Ta_i at the 90° Shockley partial in Si (#227) (Burgers vector 1/6⟨112⟩, line along ⟨110⟩, glide plane (111), core structure: glide set, with the single-period reconstruction, one defect per 15.4 Å of line) was studied in DFT (r2SCAN), where its shortest interatomic distance from Ta in the bulk crystal (charge state 0) equals 2.45 angstrom, its Löwdin atomic charge on Ta in the bulk (q = 0) equals 0.03 e, its Hirshfeld μ(Ta), bulk site, charge state 0 equals 0.33 μ_B and its relaxation volume in the bulk, charge state 0 equals 6.5 Å3.
Within DFT (r2SCAN), Ta_Si substitutional defect at a 30° Shockley partial with Si core in SiC (#216) (Burgers vector 1/6⟨112⟩, line along ⟨110⟩, glide plane (111), core structure: glide set, with its core atoms paired along the line, one defect per 12.3 Å of line) is found to have a shortest interatomic distance to Ta at the core in charge state +1 of 1.99 angstrom, a net atomic charge of Ta at the dislocation core from Löwdin population analysis, charge state +1 of 1.25 e, a separation between the most favourable binding site and the centre of the dislocation core in charge state +1 of 2.4 angstrom and an excess Voronoi volume, in the undecorated dislocation core, of the lowest-energy site for defect charge +1 of 4.2 %.